PBEsol gives Cu₂ZnSnSSe₃ in Cm, no. 8 (biaxially strained by +3% in the (001) plane, cell otherwise fixed) an elastic strain energy of 16.41 meV atom⁻¹ and an average of the two in-plane principal stresses (tension taken as positive) of 3.883 GPa.

PBE predicts that Pb₂GeS₃ in P-3m1, no. 164 (biaxially strained by -2.4% in the (0001) plane) has an elastic strain energy of 8.027 meV atom⁻¹ and an average of the two in-plane principal stresses (tension taken as positive) of -2.209 GPa.

rigid-ion Morse (force field) predicts that Sn3SiO8 in R-3 (+0.8% biaxial strain in the (0001) plane) has an elastic strain energy of 2.287 meV atom⁻¹ and an average of the two in-plane principal stresses (tension taken as positive) of 4.385 GPa.

PET-OMat-S (machine-learned potential) predicts that HfAg₅Sn₂ in Pmm2, no. 25 (biaxially strained by -1% in the (100) plane) has an elastic strain energy of 1.634 meV atom⁻¹ and an average of the two in-plane principal stresses (tension taken as positive) of -1.349 GPa.

PBE predicts that a 2D sheet of ordered In₀.₅Ga₀.₅S (-0.5% uniaxial strain along the shortest lattice vector) has an elastic strain energy of 0.197 meV atom⁻¹ and a uniaxial stress as force per unit width (positive for tension) of -0.329 N/m.

CHGNet 0.3.0 (machine-learned potential) predicts that Fe5Co3 in Im-3m (+1.5% biaxial strain in the (111) plane) has an elastic strain energy of 4.468 meV atom⁻¹ and an average of the two in-plane principal stresses (tension taken as positive) of 4.214 GPa.

PBE gives a 2D sheet of ordered WS₁.₅Se₀.₅ (+3% in-plane biaxial strain) an elastic strain energy of 26.27 meV atom⁻¹ and an average in-plane stress (tensile positive) of 4.498 N/m.

PET-OMat-S (machine-learned potential) predicts that ordered ZnS₀.₅Se₀.₅ in P3m1, no. 156 (biaxially strained by -1% in the (0001) plane) has an elastic strain energy of 1.808 meV atom⁻¹ and an average of the two in-plane principal stresses (tension taken as positive) of -1.342 GPa.

PBEsol gives Ni6GaAl in P4/mmm (+2% biaxial strain in the (001) plane, other dimensions held) (remark: doubtful) an elastic strain energy of 10.73 meV atom⁻¹.

GFN1-xTB (tight binding) gives LiAg3Cl2Br2 in P4mm (+1% uniaxial strain along [100]) an elastic strain energy of 0.134 meV atom⁻¹ and a uniaxial stress (tension positive) of 0.191 GPa.

PET-OMat-S (machine-learned potential) predicts that Na6LiAgS4 in C2/m (+1% biaxial strain in the (010) plane) has an elastic strain energy of 0.807 meV atom⁻¹ and an average of the two in-plane principal stresses (tension taken as positive) of 0.540 GPa.

MACE-MPA-0 (machine-learned potential) gives TiW₂ in Cmmm, no. 65 (biaxially strained by -1.5% in the (001) plane) an elastic strain energy of 8.974 meV atom⁻¹ and an average of the two in-plane principal stresses (tension taken as positive) of -6.144 GPa.

Stillinger-Weber (force field) predicts that zinc-blende ZnSe in F-43m (+2% uniaxial strain along [111]) has an elastic strain energy of 2.286 meV atom⁻¹ and a uniaxial stress (tension positive) of 1.659 GPa.

LDA gives ordered GaTe₀.₂₅Se₀.₇₅ in P3m1, no. 156 (ε = +2.25% along [11-20], all other strain components zero) an elastic strain energy of 3.567 meV atom⁻¹ and a uniaxial stress (tension positive) of 1.977 GPa.

PBEsol predicts that CsGaRe2O6 in P4/mmm (-3% biaxial strain in the (001) plane) (remark: doubtful) has an elastic strain energy of 32.25 meV atom⁻¹.

PBE predicts that SrMgS₂ in R-3m, no. 166 (uniaxial strain ∥ [11-20]: +1%) has an elastic strain energy of 0.489 meV atom⁻¹ and a uniaxial stress (tension positive) of 0.739 GPa.

PBE predicts that ordered Al₀.₇₅In₀.₂₅P in Amm2, no. 38 (uniaxial strain ∥ [100]: +0.75%) has an elastic strain energy of 0.417 meV atom⁻¹ and a uniaxial stress (tension positive) of 0.823 GPa.

SevenNet-0 (machine-learned potential) predicts that ordered Sn₀.₂₅Si₀.₇₅O₂ in C2, no. 5 (uniaxial strain ∥ [010]: +1.5%) has an elastic strain energy of 0.351 meV atom⁻¹ and a uniaxial stress (tension positive) of 0.474 GPa.

GFN1-xTB (tight binding) gives Ga₅AlP₆ in Cm, no. 8 (biaxially strained by +1.5% in the (001) plane) an elastic strain energy of 3.807 meV atom⁻¹ and an average of the two in-plane principal stresses (tension taken as positive) of 1.796 GPa.

PBE predicts that a 2D sheet of HfSSe (-1.6% uniaxial strain along the shortest lattice vector) has an elastic strain energy of 2.539 meV atom⁻¹ and a uniaxial stress as force per unit width (positive for tension) of -1.315 N/m.

PBEsol gives wurtzite BeO in P63mc (+1% uniaxial strain along [11-20]) an elastic strain energy of 0.755 meV atom⁻¹ and a uniaxial stress (tension positive) of 3.789 GPa.

PBEsol+D3 gives ordered CdS₀.₅Se₀.₅ in P-4m2, no. 115 (uniaxial strain ∥ [100]: -1%) an elastic strain energy of 0.376 meV atom⁻¹ and a uniaxial stress (tension positive) of -0.465 GPa.

rev-vdW-DF2 gives ordered Ti₀.₅Zr₀.₅Te₂ in P2/m, no. 10 (ε = +2.4% along [010], all other strain components zero) an elastic strain energy of 3.504 meV atom⁻¹ and a uniaxial stress (tension positive) of 1.683 GPa.

PBEsol gives SrPbZrTiO6 in P4mm (-1.5% uniaxial strain along [001]) an elastic strain energy of 1.260 meV atom⁻¹ and a uniaxial stress (tension positive) of -1.954 GPa.

PET-MAD-S 1.6 (machine-learned potential) gives Ni₃Al₄ in R-3m, no. 166 (under +2.25% shear between [0001] and [1-100]) an elastic strain energy of 1.562 meV atom⁻¹ and a stress in shear of 1.758 GPa.

PET-OMat-S (machine-learned potential) predicts that ordered Ta₀.₇₅Nb₀.₂₅C in Cmmm, no. 65 (uniaxial strain ∥ [001]: +3%) has an elastic strain energy of 12.34 meV atom⁻¹ and a uniaxial stress (tension positive) of 11.63 GPa.

PBEsol gives Ga2Al2AsSb3 in R3m (-0.5% biaxial strain in the (0001) plane) an elastic strain energy of 0.564 meV atom⁻¹ and an average of the two in-plane principal stresses (tension taken as positive) of -0.605 GPa.

PET-OMat-S (machine-learned potential) gives Hf3ZrO8 in P-4m2 (-0.8% biaxial strain in the (110) plane) an elastic strain energy of 1.716 meV atom⁻¹ and an average of the two in-plane principal stresses (tension taken as positive) of -3.144 GPa.

MACE-MPA-0 (machine-learned potential) predicts that α′-Ag₃In in Pm-3m, no. 221 (uniaxial strain ∥ [001]: +1%) has an elastic strain energy of 0.185 meV atom⁻¹ and a uniaxial stress (tension positive) of 0.321 GPa.

LDA gives ordered Si₀.₅Ge₀.₅ in P-3m1, no. 164 (biaxially strained by +2.4% in the (11-20) plane) an elastic strain energy of 13.82 meV atom⁻¹ and an average of the two in-plane principal stresses (tension taken as positive) of 4.374 GPa.

PET-OMAD-S (machine-learned potential) predicts that ordered Ga₀.₇₅Al₀.₂₅N in Pmc2₁, no. 26 (uniaxial strain ∥ [100]: +1.5%) has an elastic strain energy of 2.090 meV atom⁻¹ and a uniaxial stress (tension positive) of 4.040 GPa.

PBE predicts that Ga₃AlN₂P₂ in Cmm2, no. 35 (biaxially strained by +1.2% in the (001) plane) has an elastic strain energy of 2.332 meV atom⁻¹ and an average of the two in-plane principal stresses (tension taken as positive) of 1.967 GPa.